## Tb6CoTe2 (space group Pmc21), (011) surface, ending in 2 Tb over Te
r2SCAN+rVV10 results
electron work function: 3.14 eV

## LaRhIn (space group P-62m), (0001) surface, ending in Rh2In3 over La3Rh
DFT-r2SCAN results
electron work function: 4.03 eV

## Y₃NiPt₂Zn₃ intermetallic (space group P6̄2m), (0001) facet, Pt₂Zn₃-terminated, with Y₃Ni beneath
DFT-r2SCAN results
electron work function: 4.14 eV

## Ba4Mo3O10 (space group I4/mmm), (101) surface, ending in Ba over O
DFT-r2SCAN results
electron work function: 2.37 eV

## Ti3MoC4 (space group R-3m), (01-12) surface, ending in half a plane of C over half a plane of Ti, half a plane of C and TiMo
DFT-r2SCAN results
electron work function: 4.83 eV

## Y₂Ni₂Ga intermetallic (space group Immm), (101) facet, Ga-terminated, with Y beneath
DFT-r2SCAN results
electron work function: 3.65 eV

## Fe₇Ir intermetallic (space group P4/mmm), (101) facet, terminated by a half-occupied layer of Fe, with 2 Fe and FeIr beneath
DFT-r2SCAN results
electron work function: 3.89 eV

## NdZn₂ intermetallic (space group Imma), (110) facet, Zn-terminated, with Nd beneath
DFT-r2SCAN results
electron work function: 3.27 eV

## Sc₂Ni intermetallic (space group Fd3̄m), (111) facet, terminated by a half-occupied layer of Sc, with Ni beneath
DFT-r2SCAN results
electron work function: 3.18 eV

## gadolinium palladium antimonide (GdPdSb) (space group P6₃mc), (101̄2) facet, Pd-terminated, with Sb beneath
DFT-r2SCAN results
electron work function: 3.57 eV

## yttrium iridium silicide (YIr₂Si₂) (space group P4/nmm), (101) facet, terminated by a half-occupied layer of Y, with IrSi beneath
DFT-r2SCAN results
electron work function: 3.71 eV

## La3Rh4Sn13 (space group Pm-3n), (111) surface, ending in 3 Sn over Sn
DFT-r2SCAN results
electron work function: 4.22 eV

## Rh3In2S2 (space group R-3m), (0001) surface, ending in S over Rh3In
DFT-r2SCAN results
electron work function: 5.49 eV

## Nb5AlSn2 (space group I4/mcm), (101) surface, ending in Nb over Sn
DFT-r2SCAN results
electron work function: 4.09 eV

## Ba₄Y₂Cu₅FeO₁₄ (space group Cmmm), (110) facet, terminated by a half-occupied layer of Ba, with CuO and O beneath
DFT-r2SCAN results
electron work function: 3.78 eV

## rhombohedral AgSbTe₂, (101̄1) facet, terminated by a half-occupied layer of Sb, with Te beneath
r2SCAN+rVV10 results
electron work function: 4.32 eV

## G-phase Ti₆Ni₇Al₁₆, (110) facet, terminated by 2 Al (out of Ti₂Al₂), with 2 Al beneath
DFT-r2SCAN results
electron work function: 4.54 eV

## LaPd6Bi (space group P4/mmm), (100) surface, ending in LaPd2Bi over 4 Pd
DFT-r2SCAN results
electron work function: 3.53 eV

## NiRu3Al4 (space group Pmmm), (011) surface, ending in RuAl over RuAl and RuAl
DFT-r2SCAN results
electron work function: 4.20 eV

## CdSnAsP (space group R3m), (101̄1) facet, terminated by a half-occupied layer of Cd, with P beneath
r2SCAN+rVV10 results
electron work function: 4.89 eV

## inverse Heusler Fe₂CoGa, (111) facet, Fe-terminated, with Co beneath
DFT-r2SCAN results
electron work function: 4.16 eV

## EuCdSn intermetallic (space group P6₃mc), (101̄0) facet, terminated by 2 Eu, with CdSn beneath
DFT-r2SCAN results
electron work function: 2.30 eV

## iron boride (Fe₂B₇) (space group Pbam), (110) facet, terminated by 4 B, with 4 B beneath
DFT-r2SCAN results
electron work function: 5.52 eV

## BaAg₅ intermetallic (space group P6/mmm), (101̄1) facet, terminated by a half-occupied layer of Ag, with Ag and BaAg₂ beneath
DFT-r2SCAN results
electron work function: 3.57 eV

## HfV₂ intermetallic (space group I4₁22), (101) facet, Hf-terminated, with V beneath
DFT-r2SCAN results
electron work function: 3.70 eV

## iridium silicide (Ir₃Si) (space group I4/mcm), (001) facet, IrSi-terminated, with 2 Ir beneath
DFT-r2SCAN results
electron work function: 4.73 eV

## zirconium iron germanide (ZrFe₆Ge₄) (space group R3̄m), (101̄1) facet, Zr-terminated, with Fe beneath
DFT-r2SCAN results
electron work function: 3.39 eV

## manganese iron silicide (MnFe₄Si₃) (space group Amm2), (100) facet, terminated by a half-occupied layer of Fe, with Mn₂FeSi₃ beneath
DFT-r2SCAN results
electron work function: 3.87 eV

## calcium rhodium germanide (CaRh₂Ge₂) (space group I4/mmm), (001) facet, terminated by a half-occupied layer of Ca, with Ge beneath
DFT-r2SCAN results
electron work function: 2.23 eV

## manganese iron boride (MnFeB₂) (space group Amm2), (111) facet, B-terminated, with Fe beneath
DFT-r2SCAN results
electron work function: 5.03 eV

## lanthanum gold germanide (LaAu₃Ge) (space group Cm), (111̄) facet, terminated by a half-occupied layer of Au, with La beneath
DFT-r2SCAN results
electron work function: 3.56 eV

## Ti₂W₅ intermetallic (space group R3̄m), (112̄0) facet, Ti₂W₅-terminated, with Ti₂W₅ beneath
DFT-r2SCAN results
electron work function: 4.79 eV